First-principles data

| Formula | Case | Functional | Remark | Energy of defect formation with the Fermi level at the gap centre [eV] | Stable charge state q at midgap EF [e] |
|---|---|---|---|---|---|
| wurtzite CdS | bismuth on the cadmium site, Δμi = 0 for all elements, relative to the elemental phases | r2SCAN+rVV10 with HSE06 band edges | not checked against measurements | 1.30 | 1 |